Sc2MoMn6 (I41/amd) was studied in DFT-r2SCAN, where its bulk elastic modulus equals 72 GPa. Fe4 O9 Sr3 (Im-3) was studied in r²SCAN+U, where its shear modulus of elasticity equals 29 GPa and its modulus of elasticity equals 79 GPa. Within DFT-r2SCAN, I3 Rb1 Sr1 (Cmcm) is found to have a magnetic moment per atom of 0.00 Bohr magnetons per atom. Ba3 Ir2 O12 Y2 (Pn-3m) (transition: Néel) was studied in r²SCAN fit to orders, where its Weiss temperature θ from a fit to spin-configuration energies equals -483 K. Within DFT-r2SCAN, the (011) surface of Li2O (Pnma) is found to have a specific surface energy of 0.83 J/m². Within DFT-r2SCAN, NaMoSi2O6 (C2/c) is found to have a maximum atomic magnetic moment μ_max of 1.47 μ_B and a saturation magnetic polarisation Js of 0.00 T. Within DFT-r2SCAN, Ba2Cu2Se3 (P-1) is found to have a theoretical energy band gap of 1.19 eV. Within DFT-r2SCAN, PdPt9 (P-6m2) (remark: the magnetic order is undecided) is found to have a magnetic moment per atom of 0.19 Bohr magnetons per atom. Within PBEsol+DMFT at 600 K, paramagnetic, TiTa3N4 (Pm-3m) is found to have a DMFT mass renormalization of 1.07, a DMFT-calculated electronic heat capacity coefficient per f.u. of 8.6 mJ/(mol K²), an instantaneous local moment (DFT+DMFT) of 1.46 μ_B, a DMFT local moment m_loc on long timescales of 0.11 μ_B and a PM-state E_gap (DMFT) of 0.0 eV. Within r²SCAN+rVV10, O5 Si1 Sn3 (C2) is found to have a formation energy from the elements of -1.95 eV/atom. Ga1 Sb2 V5 (I4/mcm) was studied in DFT-r2SCAN, where its shear modulus of elasticity equals 82 GPa and its modulus of elasticity equals 195 GPa. Within DFT-r2SCAN, Mg3Mn2N4 (P2/m) is found to have a maximum atomic magnetic moment μ_max of 3.10 μ_B, a saturation magnetic polarisation Js of 0.00 T, a spin polarization ratio at the Fermi energy (absolute value) of 0.00 % and an energy advantage of parallel spin alignment over the best alternative arrangement of -204 meV per magnetic atom. Within r²SCAN+rVV10, the Ba1 S2 Sn2(10-10) surface (P-3m1) (remark: perhaps lowered by a distortion) is found to have a specific surface energy of 0.54 J/m². Within DFT-r2SCAN, Mg1 Ru5 (Pm) is found to have a mass per unit volume of 9.89 g/cc, an energy above the lowest-energy combination of other phases of 67 meV/atom, an E_coh per atom of 5.50 eV/atom and a total density of states (TDOS) at EF of 0.76 per eV per atom. Within r²SCAN+rVV10, pyrite-type PtP2 (Pa-3) is found to have a shear modulus of elasticity of 135 GPa and a modulus of elasticity of 329 GPa. Within DFT-r2SCAN, Ga1 Mn4 Rh2 Si1 (P-4m2) is found to have a maximum atomic magnetic moment μ_max of 3.73 μ_B, a saturation magnetic polarisation Js of 0.10 T, a spin polarization ratio at the Fermi energy (absolute value) of 63 % and an energy advantage of parallel spin alignment over the best alternative arrangement of -188 meV per magnetic atom.